DFT results

Formula, Space group, Case, Method, Result
C10H12N4O5Se, No. 1, -, HSE06+D3, volume 9 Å³ per atom
Ge20H46N2O2Zn2, No. 2, -, HSE06+D3, density 2.639 g/cm³; mean distance to the nearest neighbour 1.565 Å; lattice constant a 10.07 Å; lattice constant b 11.18 Å; lattice constant c 11.21 Å; mean distance from the Ge site to its first shell of neighbours 1.638 Å
Ir2Te, P63/mmc, -, SevenNet-l3i5 (machine-learned potential), formation energy 0.2 eV per atom
Al3In5As4Sb4, No. 160, -, r²SCAN, volume 30 Å³ per atom
Mg2CdTi, No. 123, -, PBEsol, formation energy 0.0 eV per atom
Co5Si6, No. 71, -, PBEsol+SOC, "density of states within about 0.4 eV of the Fermi level 0.530 states/eV per atom; largest spin moment on one atom 0.559 μB; largest orbital moment on one atom, in size 0.016 μB"
Co7Ti, No. 225, -1.5% isotropic strain within the (001) plane, MEAM (force field), "energy relative to the unstrained cell 1.869 meV/atom; mean in-plane stress, positive in tension -1.891 GPa"
Ni2MoCrTi4, No. 123, -, r²SCAN, bulk modulus 172 GPa
Ge5Si7C4, No. 6, under 10 GPa, GFN1-xTB (tight binding), density of states within about 0.4 eV of the Fermi level 0.103 states/eV per atom
C3H9ISn, No. 11, under 3 GPa, HSE06+D3(BJ), volume 11 Å³ per atom
AlCr2YO6, No. 146, -, TASK, net magnetic moment 0.6 μB per atom
MgCoO2, Pmmm, -, HSE06, largest spin moment on one atom 2.623 μB